Simulation summary

We ran LAK on r2SCAN geometries on 3C-SiC (F-43m) with N on 6.25% of the C sites (3.0×10²¹ cm⁻³) (periodic array of neutral dopants, at the undoped r2SCAN lattice, no spin-orbit coupling) (remark: not checked against measurements) and found that its Fermi level relative to the conduction band minimum of the undoped host at the same electron concentration with a jellium background is 0.952 eV. When an interstitial O2 molecule in amorphous In-Ga-Zn oxide (In:Ga:Zn = 1:4:1) (at a site beside a void where it rests at charge 0 as a triplet O2 molecule, with O bonded to no metal, and O bonded to In at 2.62 Å) is calculated with HSE06 (remark: a learned potential made the glass; not checked against measurements, and a related check on crystals missed; one site in one model), the charge-state transition level (-1/-2) under the CBM is 0.84 eV. We ran r2SCAN+rVV10 on atomic H adsorbed on α-cristobalite SiO2(101) with 4.9 NH2 per nm² (surface concentration 0.61E14 cm-2) (remark: the surface is metastable, as it has a lower form) and found that its E$_{def}$(surface) is 0.72 eV, its ΔE$_{int}$ of the deformed adsorbate and slab is -0.87 eV, its E$_c$^nl contribution to E$_{ads}$ is -0.11 eV, its change in zero-point energy upon adsorption is 0.32 eV and its ω$_{max}$ of the adsorbate (harmonic) is 2974 1/cm. We ran r²SCAN on an O atom (bonded to 2 In, 1 Ga and 1 Zn at 1.99 to 2.29 Å) in In-Ga-Zn oxide (amorphous, 2:1:1 metal atomic ratio) (defect-free, melt-quenched sample 2) (remark: such values missed their lab check; a learned potential made the glass) and found that its oxygen-17 quadrupolar coupling C_Q is 2.58 MHz and its EFG tensor asymmetry is 0.37. We ran rev-vdW-DF2 on one Ti atom adsorbed on the Ta-terminated side of a clean θ-TaN(0001) slab and found that its adatom–Ta bond length (shortest) at the most stable site is 2.71 Å, its vertical distance above the outermost atom of the clean surface, at the minimum-energy site is 2.07 Å, its Bader partial charge at the energetically preferred site is 0.48 e and its absolute Hirshfeld spin moment of the adatom at its most stable site is 1.56 μB. We ran optB88-vdW//rev-vdW-DF2 on an adlayer of Me-amd on Al-terminated RuAl(100) (1.07 nm² cell, Me-amd: N,N'-dimethylacetamidinate) (remark: not checked against measurements; a forced packing, past saturation) and found that its E$_f$/adsorbate (mean) at 4.7 per nm², gas references CH$_4$, NH$_3$ and H$_2$ is 3.14 eV and its E$_f$/adsorbate (mean) at 5.6 per nm², gas references CH$_4$, NH$_3$ and H$_2$ is 4.43 eV. We ran HISS on substitutional Hf in diamond (C) (M$_{tot}$ = 1 μ_B at q = +1, M$_{tot}$ = 0 μ_B at q = 0) (remark: such values missed their lab check) and found that its E$_{em}$^vert (e⁻ capture, initial q = +1) is 4.93 eV, its E$_{opt}$ (vertical), electron photoionization to the conduction band from charge 0 is 5.58 eV, its vertical emission energy for radiative capture of a hole by the defect in charge state 0 is 0.44 eV and its vertical photoionisation energy for hole release from charge state +1 is 1.09 eV. We ran r2SCAN+rVV10 on a single Cu adatom on Cu(100) with 25% of the surface-layer atoms replaced by Au (remark: not checked against measurements; the added element's arrangement is assumed) and found that its activation energy for adatom hopping along the easiest direction is 0.633 eV and its E$_a$ for exchange with a surface atom is 0.590 eV. We ran PBEsol on rock-salt MgO ((001) film clamped to the lattice of TiN, space group Fm-3m, pseudocubic axes a ≤ b, single domain at 0 K and fixed strain) (remark: not checked against measurements; functionals give different space groups; r2SCAN+rVV10 misses the rise in permittivity seen in real (Be,Mg)O films) and found that its secant permittivity along the film normal between ±1 MV/cm is 10.2, its out-of-plane induced polarization at 1 MV/cm is 0.82 μC cm⁻² and its out-of-plane energy storage density at 1 MV/cm is 0.41 J/cm³. When a Zn atom (bonded to 5 O; 3.85 Å from the defect) at interstitial H (charge +1; as a hydroxyl; nearest metals Ga at 2.5 Å, Zn at 2.5 Å, Zn at 2.6 Å, Zn at 2.7 Å and In at 2.8 Å) in In-Ga-Zn oxide (amorphous, 1:1:4 metal atomic ratio) is calculated with r²SCAN (remark: not checked against measurements; a learned potential made the glass; without the cell's charged background, about 0.2 eV higher per unit of positive charge; with the core hole its sign may differ), the initial-state Zn 1s binding energy relative to the average for zinc in the defect-free film is -0.58 eV and the initial-state contribution to the Zn 1s binding energy shift, referenced to the same atom with no defect present is -0.01 eV. We ran r2SCAN+rVV10 on adsorbed HfBr$_4$ on bare W(110) (molecularly adsorbed at 0.88 per nm²) (remark: this method missed its lab check; at best metastable, as a reacted form is lower in r2SCAN+rVV10) and found that its E$_{ads}$ (negative for stable adsorption) is -3.64 eV. When the surface reaction CH$_3$CH(CH$_3$)NC(CH$_3$)NC(CH)CH$_3$_ads → CH$_3$CH(CH$_3$)NC(CH$_3$)N_ads + CH$_3$CCH_ads at the Co/Si-terminated (100) surface of CoSi is calculated with harmonic transition-state theory on optB88-vdW//rev-vdW-DF2 (remark: the same calculation in rev-vdW-DF2 missed its lab check on barriers), the log10 k$_f$(200 °C) in s⁻¹ is 9.1, the log10 k$_f$(300 °C) in s⁻¹ is 9.9, the log10 k$_f$(400 °C) in s⁻¹ is 10.5 and the common logarithm of the rate constant of the back reaction in s⁻¹ per site, at 300 °C and unit coverages is 7.4. We ran r²SCAN on a Co dopant on a Ga site in GaInO$_4$Zn (R3m) and found that its Co–O nearest-neighbour bond length for charge +2 is 1.84 Å, its displacement of Co from the lattice site in charge state +2 is 0.03 Å, its Co–O nearest-neighbour bond length for charge +1 is 1.83 Å, its displacement of Co from the lattice site in charge state +1 is 0.05 Å, its Co–O nearest-neighbour bond length for charge -1 is 2.00 Å and its displacement of Co from the lattice site in charge state -1 is 0.09 Å. We ran PBE0-D3(BJ)//ωB97X-D3(BJ) on the gas-phase dissociative electron attachment e⁻ + BMe2(OAc) → BMe(OAc)⁻ + CH3 (remark: not checked against measurements) and found that its thermochemical onset at 0 K is 2.92 eV. We ran B3LYP-D4/C-PCM with 12 explicit outer waters on [Ga(C$_2$H$_4$NO$_2$)(H$_2$O)$_4$]²⁺ in aqueous solution (octahedral, singlet, ligand bound by 1 amine N and 1 carboxyl O; ligand, in any protonation state: glycinate) and found that its average Ga–O bond distance for coordinated carboxy groups is 1.956 Å, its average distance from gallium to the coordinated amino nitrogen is 2.049 Å, its average Ga–OH₂ bond length is 2.023 Å, its count of donated hydrogen bonds to outer-sphere water is 10 and its total number of HBs accepted from the outer solvating waters is 3. When an O atom (bonded to 1 N at 1.54 Å and 2 Al at 1.79 to 1.80 Å; bonded to the added N; 4.3 Å into the amorphous Al2O3 from the interface) at an O vacancy with added N (charge +1; 5.2 Å into the amorphous Al2O3 from the interface) in a stack of a-Al$_2$O$_3$/a-In$_3$GaZn$_2$O$_8$ stack is calculated with PBEsol ΔSCF on HSE06 geometries (remark: atoms' shifts narrowly missed their lab check; one small model of the interface; includes a wider rearrangement of the stack; a final state kept from drawing electrons into an empty level; includes this model's interface dipole), the ΔE$_B$(O 1s) referenced to the average line position inside the a-In$_3$GaZn$_2$O$_8$ layer without the defect is 2.24 eV, the initial-state O 1s CLS vs. the mean line of the defect-free a-In$_3$GaZn$_2$O$_8$ interior is 1.17 eV and the O 1s binding energy shift arising from final-state effects, relative to the average line inside the amorphous In$_3$GaZn$_2$O$_8$ in the absence of the defect is 1.07 eV. We ran LAK on r2SCAN geometries on an O atom (neighbours Zn at 2.07 Å (which has 4 O), In at 2.09 Å (6 O), In at 2.11 Å (6 O), In at 2.20 Å (5 O); 2.5 Å from the defect) at interstitial H (charge -1; as H on metal; nearest metals Zn at 1.7 Å, In at 2.0 Å, In at 3.0 Å, Zn at 3.1 Å and In at 3.5 Å) in In-Ga-Zn oxide (amorphous, 5:1:3 metal atomic ratio) (remark: such values missed their lab check; a learned potential made the glass; usually not the lowest form at this charge) and found that its oxygen-17 quadrupolar coupling C_Q is 1.50 MHz and its EFG tensor asymmetry is 0.85. When the (0001) ESF in AlN (P6$_3$mc) is calculated with PBEsol on r2SCAN geometries, the electron potential-energy step across the fault, towards the cation face is -0.820 eV. We ran RPBE//rev-vdW-DF2 on the splitting of adsorbed H$_2$ into 2 adsorbed hydrogen atoms on the molybdenum (110) surface carrying 2.7 CH$_2$CHCH$_2$ species per square nanometer (periodic surface cell of 1.12 square nanometres) (remark: not checked against measurements) and found that its reaction energy relative to isolated adsorbed species, without coadsorbate interactions is -0.99 eV. We ran r2SCAN+rVV10 on the removal of one surface atom as Rh(g) on initially clean Rh(111) after adsorption of 1.3 H atoms per nm² (in-plane supercell area: 0.75 nm2) (remark: not checked against measurements; an upper bound; its electronic state is in doubt; r2SCAN+rVV10's magnetism here may be an artefact) and found that its removal energy of the most easily removed site found, with surface species providing any ligands is 7.17 eV. We ran PBE0-D3(BJ) on the gas-phase reaction Sn(OtBu)4 + HF → SnF(OtBu)3 + tBuOH and found that its imaginary frequency of the transition state (absolute value) is 334 1/cm, its transition-state F-H bond length (bond being broken) is 1.125 Å, its transition-state Sn-O bond length (bond being broken) is 2.060 Å, its length of the incipient O-H bond at the first-order saddle point is 1.211 Å and its length of the incipient Sn-F bond at the first-order saddle point is 2.377 Å. When electron-impact dissociative attachment of PbOCl$_2$ gas forming PbOCl and Cl⁻ is calculated with PBE0-D3(BJ)//ωB97X-D3(BJ) (remark: not checked against measurements), the thermochemical onset at 0 K is -1.93 eV. When the reaction Zr* + F* + Hacac(g) → Zr(acac)* + HF(g) at a top Zr atom (originally bonded to already come out onto the surface, 6.4 Å from its site, and has 6 F) on fluorinated m-ZrO$_2$(-111), F areal density 18.0 × 10¹⁴ cm⁻² (for a reconstructed variant of the surface, lateral cell area 1.33 nm²) is calculated with ωB97M-V//r2SCAN+rVV10 (remark: not checked against measurements; includes a rearrangement of the surface; the surface has many rebuilt forms, and lower ones may exist; the surface is metastable, as it has a lower form), the reaction energy of the ligand uptake step is -1.03 eV. When Ga-site Cu at the 30° As-core Shockley partial in AsGa (F-43m) (Burgers vector 1/6⟨112⟩, line along ⟨110⟩, glide plane (111), core structure: glide set, with its core atoms paired along the line, one defect per 16.0 Å of line) is calculated with r²SCAN (remark: this method missed its lab check in Si; includes the potential of a charged line, which depends on the cell), the dislocation binding energy of the defect with charge -2, positive if attractive is 0.63 eV and the dislocation binding energy of the defect with charge -1, positive if attractive is 0.78 eV. When the reaction EtOH → OEt* + H* (by O-H scission; EtOH = ethanol) on amorphous HfO2 with 6.7 OH per nm² (1.19 nm² cell, gas at 10 Pa) is calculated with transition-state theory on optB88-vdW//r2SCAN+rVV10 (remark: r2SCAN+rVV10 missed its lab check on sticking probabilities; one patch of a glass that a learned potential made; with estimated vibrations), the log10 k$_{fwd}$ (k$_{fwd}$ in s⁻¹, adsorbed reactant) at 250 °C is 8.3. We ran ωB97X-D3(BJ) on the transition state of the gas-phase ligand exchange Ni(CH2CHCH2)Cp + SiH3N(CH3)2 → Ni(N(CH3)2)Cp + SiH3CH2CHCH2 (reaction path with 2S+1 = 1) (remark: spin-contaminated) and found that its interatomic distance R(Si-C) of the incipient bond is 1.91 Å and its Mayer bond order between the bond-forming Si and C atoms is 0.95. We ran PBE0-D3(BJ) on the gas-phase reaction ZnMe(dmp) → ZnMe + dmp (dmp: 3-dimethylaminopropyl) and found that its reactant Zn-C distance to the leaving group is 1.965 Å, its reactant Zn-N distance to the leaving group is 2.345 Å, its total Mayer-Wiberg bond order to the leaving ligand is 0.58, its Bader charge of the leaving ligand in the reactant is -0.39 e and its ΔE$_{elec}$ for dissociation into unrelaxed fragments is 369 kJ mol⁻¹. When H loss from AlH(SH)⁺ to give Al(SH)⁺ in the gas phase is calculated with ωB97M-V//ωB97X-D3(BJ) (remark: not checked against measurements), the reaction energy for dissociation at 0 K is 3.18 eV. When an O atom (bonded to 3 In and 1 Ga at 1.94 to 2.24 Å) in amorphous In-Ga-O with In:Ga = 2:1 (defect-free, melt-quenched sample 2) is calculated with HSE06 on r2SCAN geometries (remark: such values missed their lab check; a learned potential made the glass), the oxygen-17 quadrupolar coupling C_Q is 2.47 MHz. We ran PBEsol on HSE06 geometries on a Ga monovacancy in cubic GaP (charge 0, spin 3/2, about Td symmetry, nucleus: P with 4 Ga at 2.36 to 2.38 Å, 3.9 Å from the atom with the most spin, mean of 12 alike) (remark: the isotropic part lacks core polarization; in a test radical the isotropic part was over 25% off the all-electron value) and found that its isotropic hfcc a(³¹P) is 11.0 MHz and its axial hyperfine parameter b of phosphorus-31 (with A∥ = a + 2b) is 5.54 MHz. We ran r²SCAN on an N vacancy near the Si$_3$N$_4$/polar-Al$_{0.25}$Ga$_{0.75}$N interfaces (Al$_{0.25}$Ga$_{0.75}$N(000-1)/a-Si$_3$N$_4$, N face, interface 2, 4.0 Å into a-Si$_3$N$_4$, site coordinated by 3 Si) (remark: one site in one model; a metastable level in HSE06; the defect moves or rebonds away from this site; the same calculation in HSE06 missed its lab check) and found that its (0/-1) charge transition level above the VBM of Al$_{0.25}$Ga$_{0.75}$N is 2.20 eV. We ran transition-state theory on ωB97M-V//r2SCAN+rVV10 on the reaction O-H* + Ru(cymene)(chd) → O-Ru(cymene)(chd·H)* (Ru(cymene)(chd) = (1,3-cyclohexadiene)(p-cymene)ruthenium) on a-Al$_2$O$_3$ with a surface OH coverage of 7.2 per nm² (at a gas pressure of 10 Pa, in a 1.11 nm² simulation cell) (remark: r2SCAN+rVV10 missed its lab check on sticking probabilities; a lower path may exist; crowded by its periodic images; includes a surface proton's move; one patch of a glass that a learned potential made; the product can fall back, so it assumes a further step that takes 1 s; the saddle may be that of another motion; the slab has a lower form) and found that its log10(r$_{net}$ / s⁻¹) per site at 150 °C, competing reactions neglected is -10.6, its log10(r$_{net}$ / s⁻¹) per site at 250 °C, competing reactions neglected is -10.8, its log10(r$_{net}$ / s⁻¹) per site at 350 °C, competing reactions neglected is -11.7 and its log10(r$_{net}$ / s⁻¹) per site at 450 °C, competing reactions neglected is -12.3.